First-principles data

Calculations on a substitutional manganese impurity at the molybdenum site (12-fold site) in Mo3Al8 [C2/m] (1 in every 9 substituted) with DFT (r2SCAN) yield a cell length a of 9.145 Å, a lattice parameter b of 3.638 Å, a c of 10.02 Å, an average nearest-neighbor distance at the 12-coordinate dopant site of 2.746 Å and a relative change in volume per atom of -0.428 %.